Simulation summary

compound  case  method  remark  result
TiN(111)/orthorhombic Hf0.5Zr0.5O2/TiN(111) stack with 5.6 additional O atoms per nm²  added B atom (bonded to 1 O at 1.49 Å, 3 Ti at 2.18 to 2.31 Å and 1 Hf at 2.36 Å; 1.6 Å into the orthorhombic Hf0.5Zr0.5O2 from the electrode's outer plane that the polarization points towards) at interstitial B (1.6 Å into the orthorhombic Hf0.5Zr0.5O2 from the electrode's outer plane that the polarization points towards) in a stack  LAK ΔSCF on r²SCAN geometries  atoms' shifts narrowly missed their lab check; one small model of the interface; the oxide has a head-to-head domain wall; includes a wider rearrangement of the stack; atoms move off their sites; the oxide's binding energies are probably too high  B 1s XPS peak position in binding energy (EF = 0, calibrated to one measured peak) 188.22 eV
N2H4 adsorbed on β-Si3N4(0001) with 6.0 OH and 6.0 NH per nm²  coverage 0.67 per nm², intact  r²SCAN+rVV10  the surface is metastable, as it has a lower form  shortest O-H···N hydrogen bond length, from surface H to acceptor N 1.69 angstrom; largest change in d(N–H) from the free to the adsorbed molecule 0.007 angstrom; maximum adsorption-induced N–N bond length change 0.001 angstrom
acetic acid adsorbed on bare α-quartz SiO2(0001), closed by siloxane bridges  coverage 0.70 per nm², intact  r²SCAN+rVV10  -  deformation energy of the surface 0.02 eV; energy cost of distorting the adsorbate from its free geometry to its adsorbed geometry 0.00 eV; adsorbate-surface interaction energy E_int at the adsorbed geometry -0.39 eV; dispersion component of the adsorption energy from the nonlocal correlation functional -0.16 eV
the reaction SiH3F* → SiH2F* + H* on Ni/Si-terminated NiSi(111)  -  rev-vdW-DF2  not checked against measurements  reaction energy with each species adsorbed separately -1.16 eV
gaseous GaH2(OEt)  -  PBE0-D3(BJ)  -  shortest center-to-ligand Ga-H distance 1.539 angstrom; longest Ga-H bond length, centre to ligand 1.550 angstrom; Ga-O internuclear separation (center-ligand) 1.776 angstrom; IAO charge on the central Ga 0.74 e; atoms-in-molecules (AIM) charge of the central Ga atom 1.38 e
the aqueous cleavage of the Si-O bond of Si(OSiH3)2F-OSiH3 (a cluster model of SiO2) by H3PO4  3 further explicit waters, etchant at 1 mol/L, associative path  ωB97M-V/SMD//B3LYP-D4  this method missed its lab check  electronic energy of the pre-reaction complex with respect to the separated reactants -47.2 kJ/mol; electronic energy change from the separated reactants to the first transition state (forming the Si-O bond) -30.8 kJ/mol; electronic energy change from the separated reactants to the first intermediate (adduct) -38.0 kJ/mol; electronic energy of the hydrogen-transfer transition state (TS2) referenced to the infinitely separated reactants -14.8 kJ/mol; relative electronic energy of the second intermediate (adduct, separated reactants set to zero) -25.2 kJ/mol; TS3 electronic energy (Si-O bond breaks, vs. free reactants) -23.1 kJ/mol
amorphous In-Ga-Zn oxide (In:Ga:Zn = 2:2:1)  O atom (bonded to 3 In at 2.07 to 2.10 Å), defect-free, quenched sample 4  LAK on r²SCAN geometries  such values missed their lab check; a learned potential made the glass  ¹⁷O QCC (C_Q) 3.23 MHz
RuAl(110) (clean surface)  C atom (in C4H9S; bonded to 2 H, C and S) of reacted BuSH (split into C4H9S (on Ru) and H (on Ru)), coverage 1.00 per nm²  PBEsol ΔSCF on r²SCAN+rVV10 geometries  its lab check passed, but had no case like this; other products may be lower  BE(C 1s) relative to the Fermi edge with single-line experimental calibration 284.53 eV